A Ni dopant on a B site (Ni$_{\mathrm{B}}$) in cubic BN (charge -1, spin 1, about Cs symmetry, nucleus: B with 4 N at 1.49 to 1.59 Å, 2.56 Å from the atom with the most spin) was studied in DD-PBE0 on HSE06 geometries, where its a$_{iso}$(¹¹B) equals 3.90 MHz, its axial part b of the boron-11 hyperfine tensor (where A∥ = a + 2b) equals 1.30 MHz, its C$_Q$(¹¹B) equals -0.63 MHz and its Voronoi spin population of the atom equals 0.006 electrons.
Within DD-PBE0 on HSE06 geometries, the N–B complex (N$_{\mathrm{C}}$–B$_{\mathrm{C}}$) in 3C-CSi (F$\bar{4}$3m) (3C polytype, charge +1, spin 1/2, about Cs symmetry, nucleus: B with 4 Si at 1.91 to 1.98 Å, part of the defect and with the most spin) is found to have an a$_{iso}$(¹¹B) of 7.08 MHz, an axial part b of the boron-11 hyperfine tensor (where A∥ = a + 2b) of 21.3 MHz, a C$_Q$(¹¹B) of 1.82 MHz and a Voronoi spin population of the atom of 0.297 electrons.